{"formula": "δ-HfH2", "xc": "GGA-PBE", "remark": "doubtful: the cell is unstable against strain in DFT", "elastic constant C11 [GPa]": 92.78, "elastic constant C12 [GPa]": 177.2, "elastic constant C44 [GPa]": -42.40}
{"formula": "AgNa3O2", "sg": "R-3m", "xc": "PBE+U+D3(BJ)", "elastic constant C11 [GPa]": 55.57, "elastic constant C12 [GPa]": 36.57, "elastic constant C13 [GPa]": 28.99, "elastic constant C33 [GPa]": 42.45, "elastic constant C44 [GPa]": 0.85}
{"formula": "RhPtAl2", "sg": "P4/mmm", "case": "on the lattice of RhNiAl2", "xc": "PET-OMat-S (machine-learned potential)", "elastic constant C11 [GPa]": 277.2, "elastic constant C12 [GPa]": 275.6, "elastic constant C13 [GPa]": 301.9, "elastic constant C33 [GPa]": 250.3, "elastic constant C44 [GPa]": 135.1}
{"formula": "K2CuGaCl6", "sg": "Fm-3m, no. 225", "xc": "SevenNet-0 (machine-learned potential)", "elastic constant C11 [GPa]": 9.10, "elastic constant C12 [GPa]": 49.29, "elastic constant C44 [GPa]": 15.76}
{"formula": "Mo", "sg": "Fm-3m", "xc": "SCAN", "remark": "doubtful: the cell is unstable against strain in DFT", "elastic constant C11 [GPa]": 88.71, "elastic constant C12 [GPa]": 339.5, "elastic constant C44 [GPa]": -42.67}
{"formula": "Nb", "sg": "Fm-3m, no. 225", "xc": "vdW-DF-cx", "remark": "doubtful: the cell is unstable against strain in DFT", "elastic constant C11 [GPa]": -26.23, "elastic constant C12 [GPa]": 280.4, "elastic constant C44 [GPa]": -66.31}
{"formula": "AgCo2Sn", "sg": "F-43m, no. 216", "xc": "MACE-MPA-0 (machine-learned potential)", "elastic constant C11 [GPa]": 119.9, "elastic constant C12 [GPa]": 137.2, "elastic constant C44 [GPa]": -154.2}
{"formula": "cubic Ag2O", "sg": "Pn-3m", "xc": "LDA", "elastic constant C11 [GPa]": 103.6, "elastic constant C12 [GPa]": 107.9, "elastic constant C44 [GPa]": -6.89}
{"formula": "Na2O", "sg": "Pn-3m, no. 224", "case": "at the lattice parameters of Ag2O", "xc": "GGA-PBEsol", "elastic constant C11 [GPa]": 47.78, "elastic constant C12 [GPa]": 68.05, "elastic constant C44 [GPa]": 7.84}
{"formula": "ScAlAs2", "sg": "P3m1", "case": "on the lattice of GaAlAs2", "xc": "GGA-PBE", "elastic constant C11 [GPa]": 99.51, "elastic constant C12 [GPa]": 78.48, "elastic constant C13 [GPa]": 80.27, "elastic constant C33 [GPa]": 104.9, "elastic constant C44 [GPa]": -10.38}
{"formula": "CdSnO2", "sg": "P4mm", "case": "on the lattice of PbSnO2", "xc": "rev-vdW-DF2", "elastic constant C11 [GPa]": 39.15, "elastic constant C12 [GPa]": 50.55, "elastic constant C13 [GPa]": -4.10, "elastic constant C33 [GPa]": 11.86, "elastic constant C44 [GPa]": -21.72}
{"formula": "ω-Ta", "xc": "PET-MAD-S 1.6 (machine-learned potential)", "elastic constant C11 [GPa]": 284.7, "elastic constant C12 [GPa]": 126.8, "elastic constant C13 [GPa]": 103.5, "elastic constant C33 [GPa]": 390.7, "elastic constant C44 [GPa]": -7.11}